Calculated properties

With rev-vdW-DF2, we obtain for niobium monosulfide (P-6m2) (uniaxially strained by +1.5% along [1-100]) a DOS within ~0.2 eV of EF of 0.634 states/eV per atom, an average Fermi velocity of 5.475 10⁵ m/s, an E_strain of 2.324 meV per atom and a tension-positive uniaxial stress of 3.240 GPa.
With PBEsol, we obtain for MgSiO3 (Pbca) (+4.5% shear strain between [010] and [001]) an E_strain of 5.054 meV per atom and a τ_shear of 3.439 GPa.
Calculations on Ca2Ni2O5 (P4/mmm) with SCAN yield a DOS within ~0.2 eV of EF of 0.250 states/eV per atom.
With r2SCAN+rVV10, we obtain for Hf2MoSe2Te4 (P3m1) a V/N of 27.9 Å³/atom.
Calculations on Nb2AgCo3 (R-3m) with PBEsol (remark: doubtful: the average over energy may be far from the value at the Fermi level itself, and can even change the other way) yield a DOS within ~0.2 eV of EF of 1.550 states/eV per atom.
With optPBE-vdW, we obtain for 1T-PdSe2 (P-3m1) a single-crystal elastic constant C13 of 35.35 GPa, a single-crystal elastic constant C33 of 53.99 GPa, a single-crystal elastic constant C44 of 10.14 GPa, a ν_VRH of 0.343, a longitudinal sound speed in the polycrystalline material of 3.374 km s⁻¹ and a S-wave velocity of the polycrystalline material of 1.648 km s⁻¹.
Calculations on GeSiO4 (Fdd2) (uniaxially strained by +3% along [001]) with vdW-DF-cx yield a V/N of 15.2 Å³/atom.
Calculations on Cu3AgGe2S4Se2 (P1) with LDA (remark: doubtful: the gap is so narrow that the bands may be inverted) yield a me* of 0.06 m₀.